Calculated properties

Within r2SCAN+rVV10, the etch step (*Si)2(*SiH)GeH + F2(g) → (*Si)2GeHF + *SiHF (F2 breaking the Ge-Si dimer bond) on Si0.5Ge0.5(100)-(2×1) surface, each dimer atom capped by one H (at a site where one Ge atom starts bonded to H at 1.54, Si at 2.40, Si at 2.41, Si at 2.44 Å, 1.22 nm² cell) (remark: not checked against measurements; one random arrangement of the alloy) is found to have an energy of the product relative to the separated reactants of -7.08 eV and a reaction energy from the separated reactants to the product, at the best site found of -7.23 eV.
The reaction Ru(PhEt)(Et-chd) → C16H21Ru* + H* (by C-H scission; Ru(PhEt)(Et-chd) = (1-ethyl-1,4-cyclohexadiene)(ethylbenzene)ruthenium) on bare Mo(110) (1.12 nm² cell) was studied in RPBE//r2SCAN+rVV10 (remark: not checked against measurements), where its ΔE, separated reactants → adsorbed products equals -1.44 eV.